| compound | space group | system | theory | result |
|---|---|---|---|---|
| Ta4AlW5 | P4/mmm | (100) plane strained biaxially by +2.4%, remaining dimensions unchanged | HSE06 | calculated band gap 0.0 eV |
| ZrNb2ReS8 | P3m1 | - | rev-vdW-DF2 | volume 20 Å³/atom |